{"compound": "Ho-substituted m-phase HfO2 (P21/c) with a Ho cation fraction of 12.5% and a compensating O-vacancy fraction of 3.12%", "system": "zero external stress, random alloy modelled by one Hf28Ho4O62 SQS", "method": "r²SCAN+rVV10", "mean Bader charge of Ho [e]": 2.20, "mean Bader charge of Hf [e]": 2.71, "mean Bader charge of O [e]": -1.37}